r2SCAN+rVV10 run on N6WZr3 (space group Ia-3, No. 206) finished: volume = 12 Å³/atom
r²SCAN run on AlFe5Mn2 (space group P4/mmm, No. 123), neutral iron vacancy defect, Fe-rich finished: formation energy = 1.8 eV
r²SCAN run on RuSeTe(1 1 0) surface (space group P2_13, No. 198) finished: γ_surf = 1.2 J/m^2
r²SCAN run on MnMoZr(1 2 1) surface (space group Imma, No. 74) finished: work function Φ = 3.8 eV
r²SCAN run on ordered Hg0.75Cd0.25Se (space group Pmn2_1, No. 31) finished: formation energy per atom = -0.4 eV atom⁻¹
r²SCAN run on Mg3N4U (space group P2/c, No. 13) finished: shear modulus G = 76 GPa, Young's modulus = 195 GPa
HSE run on CaCuF4 (space group I4/mcm, No. 140) finished: calculated minimum direct energy gap = 5.65 eV, ρ_calc = 3.91 g/cm^3, E_hull (compound itself excluded from the hull) = -12 meV/atom
r²SCAN run on Cu2GeSTe3Zn(1 3 0) surface (space group Cm, No. 8) finished: γ_surf = 0.4 J/m^2
r²SCAN run on O7Ru2Y2 pyrochlore, zinc interstitial defect finished: excess volume of the cell with one added Zn atom over the pristine cell = 12.7 Å3, net spin moment change of the simulation cell after inserting one zinc atom = 0.00 μ_B
r²SCAN run on O7V3 (space group I4/mmm, No. 139) finished: ρ_calc = 3.80 g/cm^3, E_hull (compound itself excluded from the hull) = 3 meV/atom, atomisation energy per atom = 5.92 eV atom⁻¹, total DOS at the Fermi energy = 0.11 per eV per atom; vs experiment: O7V3 (C2/c): density 3.58 g/cm³
r2SCAN+rVV10 run on CoPb31Se32 (space group P4/mmm, No. 123) finished: volume = 29 Å³/atom
HSE06+D3 run on B2KO6Ta (space group Pmn2_1, No. 31) finished: formation energy per atom = -2.7 eV atom⁻¹
r2SCAN+rVV10 run on Bi2Ca2Mg (space group Cmc2_1, No. 36) finished: volume = 31 Å³/atom
r2SCAN+U run on Fe14O39Sr14 (space group P1, No. 1) finished: volume = 12 Å³/atom
r²SCAN run on Gd2Zn6Ge3 (space group P-62m), (11-20) surface finished: γ_surf = 1.1 J/m^2
RPBE run on Bi2Hf6Os(10-10) surface (space group P-62m, No. 189) finished: RPBE-calculated hydrogen adsorption energy ΔE_H* = -0.963 eV
OFR2 run on IrNiSi (space group F-43m, No. 216) finished: volume = 13 Å³/atom
r²SCAN run on Au12Ga7La2 (space group P-3, No. 147) finished: ρ_calc = 12.87 g/cm^3, E_hull (compound itself excluded from the hull) = 9 meV/atom, atomisation energy per atom = 3.72 eV atom⁻¹, total DOS at the Fermi energy = 0.42 per eV per atom
HSEsol run on Mg7HgCd8Te4Se12 (space group P1) finished: calculated electronic band gap Eg with SOC included = 1.82 eV, ρ_calc = 4.96 g/cm^3, E_hull (compound itself excluded from the hull) = 53 meV/atom
r2SCAN+rVV10 run on AgAsGeSe (space group R3m, No. 160) finished: magnetization M = 0.0 Bohr magnetons per atom
HSE run on B7C32Cu8N32Pt (space group P-42m, No. 111) finished: calculated E_gap = 0.0 eV
r2SCAN, against HSE06's band edges run on Al2Ge2O7 (space group C2/c), interstitial N finished: donor CTL below the CB minimum = 3.53 eV, acceptor energy level EA measured from the top of the valence band = 3.70 eV, ionisation energy of the defect's deepest level with respect to the closer band edge = 2.09 eV
r²SCAN run on P2Pt8Y(1 1 -2) surface (space group C2/m, No. 12) finished: work function Φ = 5.0 eV
r2SCAN+rVV10 run on SrHfSb2 (space group R-3m) finished: elongation of the Wulff shape = 1.08, particle flatness (Wulff model) = 1, proportion of the equilibrium particle surface occupied by the dominant facet type = 100 %, mean specific surface energy of the Wulff polyhedron = 0.63 J/m^2, 5 nm particle formation energy = -0.754 eV atom⁻¹, sphericity Ψ of the equilibrium particle shape = 0.81
r²SCAN run on BiCuGeY2(10-13) surface (space group P6_3/mmc, No. 194) finished: work function Φ = 4.1 eV
r²SCAN run on NbW(1 1 1) surface (space group Cmmm, No. 65) finished: work function Φ = 4.6 eV
r²SCAN run on O11Ra4Sn4 (space group Amm2, No. 38) finished: magnetization M = 0.0 Bohr magnetons per atom
r²SCAN run on Hf4NbScSi4 (space group P4/m, No. 83) finished: formation energy per atom = -0.8 eV atom⁻¹
r2SCANh run on Au2Bi3 (space group P6_3/mmc, No. 194) finished: formation energy per atom = 0.0 eV atom⁻¹
r2SCAN+U, with faces that a learned potential relaxed and DFT didn't run on NiO3Sn (space group R-3, No. 148) finished: nanoparticle formation energy ΔEf at a size of 5 nm, using slab models relaxed only with a machine-learned interatomic potential = -1.485 eV atom⁻¹
the study of a defect (r2SCAN+rVV10, against HSE06's band edges) run on GeSc2Se4 (space group Fd-3m, No. 227), substitutional magnesium impurity at the scandium site finished: energy of formation of the defect with the Fermi energy at the gap centre, in the growth limit that favours it = -0.26 eV
r²SCAN run on Al7Ti3 (space group Cmmm, No. 65) finished: incompressibility = 117 GPa